First-principles data

[MACE-MPA-0 (machine-learned potential)] TaGeSi (Cm): formation energy from the elements = -0.28 eV per atom
[GGA-PBE] Cd2Hg2SeTe3 (Cm): formation energy from the elements = -0.32 eV per atom
[GGA-PBE] FeNiSn2 (P6/mmm): formation energy from the elements = -0.10 eV per atom
[LDA] SnGeSi (Cm): formation energy from the elements = 0.08 eV per atom
[PET-OMat-S (machine-learned potential)] Hf2VCN2 (Imm2) (remark: not the ground state): formation energy from the elements = -1.30 eV per atom
[GGA-PBEsol] TiTaRu2 (P4/mmm): formation energy from the elements = -0.52 eV per atom
[GGA-PBEsol] Sc3Ga2B4Al3N12 (P3): formation energy from the elements = -0.96 eV per atom
[RPBE] ferroelectric orthorhombic hafnium oxide (remark: doubtful: it includes the strain energy of another functional's geometry): formation energy from the elements = -3.23 eV per atom; vs measured: HfO2 (phase not stated): formation enthalpy -1094 kJ/mol
[GGA-PBEsol] ordered Hg0.25Mg0.25Zn0.5S0.5Se0.5 (Ima2): formation energy from the elements = -0.71 eV per atom
[PBEsol+D3(BJ)] Mg5ZnO6 (P31m) (remark: doubtful: it includes the strain energy of another functional's geometry): formation energy from the elements = -2.50 eV per atom
[GGA-PBEsol] LiCo2S2O2 (Cm): formation energy from the elements = -0.92 eV per atom
[PBE+D3(BJ)] In2GaSe2S (Cm), 2D form, 1 layer: formation energy from the elements = -0.46 eV per atom
[revPBE+D3] beta-GaSe (P63/mmc) (remark: doubtful: it includes the strain energy of another functional's geometry): formation energy from the elements = -0.64 eV per atom; vs measured: GaSe (phase not stated): formation enthalpy -38 kcal/mol (298 K)
[GGA-PBEsol] Ta2TiVSe8 (C2/m): formation energy from the elements = -0.73 eV per atom
[MACE-MPA-0+D3(BJ) (machine-learned potential)] HfZrGeTiO8 (I-4): formation energy from the elements = -3.13 eV per atom
[GGA-PBEsol] HfSi2N4 (I-42d): formation energy from the elements = -1.32 eV per atom
[GGA-PBEsol] Au4Ag (R-3m): formation energy from the elements = -0.02 eV per atom
[PET-OMat-S (machine-learned potential)] ordered In0.6Al0.4P (R3m): formation energy from the elements = -0.36 eV per atom
[LDA] Si3GeSn2 (Imm2) (remark: doubtful: it includes the strain energy of another functional's geometry): formation energy from the elements = 0.11 eV per atom
[PBEsol+D3] ordered Sn0.25Ge0.5Si0.25O2 (P-1): formation energy from the elements = -1.94 eV per atom
[GGA-PBE] Ti2CN (P4/mmm): formation energy from the elements = -1.32 eV per atom
[RPBE] NbVO5 (Cm) (remark: doubtful: it includes the strain energy of another functional's geometry): formation energy from the elements = -2.36 eV per atom
[GGA-PBEsol] In5GaTe3Se3, 2D form: formation energy from the elements = -0.37 eV per atom
[PBE+D3] BiSbSe3 (R3m) (remark: doubtful: it includes the strain energy of another functional's geometry): formation energy from the elements = -0.33 eV per atom